DFT results

NpCoB₄ (space group I4/mmm, no. 139) was studied in DFT-r2SCAN, where its ρ equals 9.41 g/cm^3, its energy relative to the most stable decomposition products equals -14 meV atom⁻¹, its cohesive energy E_c equals 6.16 eV per atom and its total DOS at the Fermi energy equals 0.40 per eV per atom. MnUTiO₆ (space group P312, no. 149) was studied in r²SCAN+U, where its ρ equals 6.78 g/cm^3 and its energy relative to the most stable decomposition products equals 67 meV atom⁻¹. Within r²SCAN+rVV10, La2CuSbS5 (space group Ima2) is found to have a ρ of 4.88 g/cm^3, an energy relative to the most stable decomposition products of 139 meV atom⁻¹ and a cohesive energy E_c of 4.85 eV per atom. Tl₂SnTe₅ (space group I4/mcm, no. 140) was studied in DFT-r2SCAN, where its ρ equals 6.96 g/cm^3, its energy relative to the most stable decomposition products equals 5 meV atom⁻¹ and its cohesive energy E_c equals 2.59 eV per atom. Measurements on Tl2SnTe5 (I4/mcm) find a density of 7.4 g/cm³ (tetragonal, X-ray density). Within DFT-PBE, B₃PO₆ (space group C2, no. 5) is found to have a ρ of 0.76 g/cm^3, an energy relative to the most stable decomposition products of 69 meV atom⁻¹ and a cohesive energy E_c of 6.27 eV per atom. Within r²SCAN+rVV10, Co₂ScTaN₄ (space group P3̄m1, no. 164) is found to have a ρ of 7.63 g/cm^3, an energy relative to the most stable decomposition products of 112 meV atom⁻¹, a cohesive energy E_c of 6.11 eV per atom and a total DOS at the Fermi energy of 0.24 per eV per atom. Within optB86b-vdW, BaPbSb₂ (space group P4/mmm, no. 123) is found to have a ρ of 7.75 g/cm^3 and a total DOS at the Fermi energy of 0.611 per eV per atom. Ho2Au5 (space group P21/m) was studied in DFT-PBE, where its ρ equals 15.32 g/cm^3, its energy relative to the most stable decomposition products equals 20 meV atom⁻¹ and its total DOS at the Fermi energy equals 0.29 per eV per atom. scheelite-type LuVO4 (space group I41/a) was studied in DFT-PBE, where its ρ equals 6.88 g/cm^3, its energy relative to the most stable decomposition products equals 45 meV atom⁻¹ and its cohesive energy E_c equals 6.62 eV per atom. As measured, LuVO4 (zircon type, I41/amd) has a density of 6.23 g/cm³. Hg₂MnI₆ (space group P2/c, no. 13) was studied in r²SCAN+U+rVV10, where its ρ equals 5.59 g/cm^3 and its energy relative to the most stable decomposition products equals 28 meV atom⁻¹. Within r²SCAN+D4, Ge₄SbTe₅ (space group I4/m, no. 87) is found to have a ρ of 6.45 g/cm^3, an energy relative to the most stable decomposition products of 89 meV atom⁻¹ and a total DOS at the Fermi energy of 0.43 per eV per atom. SrThO₃ (space group Pnma, no. 62) was studied in DFT-r2SCAN, where its ρ equals 7.19 g/cm^3, its energy relative to the most stable decomposition products equals 76 meV atom⁻¹ and its cohesive energy E_c equals 6.88 eV per atom. As measured, it has a density of 7.07 g/cm³ (orthorhombic perovskite, theoretical density). Within r²SCAN+D4, La₂CI₂ (space group R3̄m, no. 166) is found to have a ρ of 5.65 g/cm^3 and an energy relative to the most stable decomposition products of 167 meV atom⁻¹. NaSrAs (space group P6̄2m, no. 189) was studied in DFT-r2SCAN, where its ρ equals 3.80 g/cm^3, its energy relative to the most stable decomposition products equals -74 meV atom⁻¹ and its cohesive energy E_c equals 2.98 eV per atom. Mg₂NiRu₃Sb₂ (space group P4̄m2, no. 115) was studied in DFT-r2SCAN, where its ρ equals 9.01 g/cm^3, its energy relative to the most stable decomposition products equals 93 meV atom⁻¹, its cohesive energy E_c equals 4.21 eV per atom and its total DOS at the Fermi energy equals 0.31 per eV per atom. Within DFT-r2SCAN, Nd₂MgSnO₆ (space group P2₁/c, no. 14) is found to have a ρ of 6.92 g/cm^3 and an energy relative to the most stable decomposition products of -5 meV atom⁻¹. Within DFT-r2SCAN, InAl4Sb5 (space group I-4) is found to have a ρ of 4.53 g/cm^3 and a cohesive energy E_c of 3.21 eV per atom. Within r²SCAN+rVV10, CsNa₂Bi (space group P6₃/mmc, no. 194) is found to have a ρ of 4.65 g/cm^3 and a cohesive energy E_c of 1.84 eV per atom. Within DFT-r2SCAN, Na₅Cu₄O₉ (space group P1̄, no. 2) is found to have a ρ of 4.40 g/cm^3, an energy relative to the most stable decomposition products of 100 meV atom⁻¹ and a cohesive energy E_c of 3.65 eV per atom. RbTiO2F (space group Pmm2) was studied in DFT-r2SCAN, where its ρ equals 3.86 g/cm^3, its energy relative to the most stable decomposition products equals 92 meV atom⁻¹ and its cohesive energy E_c equals 5.47 eV per atom. Within r²SCAN+rVV10, CuGaTeI (space group P3m1, no. 156) is found to have a ρ of 5.66 g/cm^3 and a cohesive energy E_c of 3.07 eV per atom. Sr₂FeSbO₆ (space group C2/m, no. 12) was studied in r²SCAN+U, where its ρ equals 5.97 g/cm^3 and its energy relative to the most stable decomposition products equals -41 meV atom⁻¹. Sr₃BiN (space group Pm3̄m, no. 221) was studied in DFT-PBE, where its ρ equals 5.58 g/cm^3, its energy relative to the most stable decomposition products equals -152 meV atom⁻¹ and its cohesive energy E_c equals 3.40 eV per atom. RbLiMnI₄ (space group I4̄, no. 82) was studied in r²SCAN+U, where its ρ equals 3.47 g/cm^3 and its energy relative to the most stable decomposition products equals 39 meV atom⁻¹.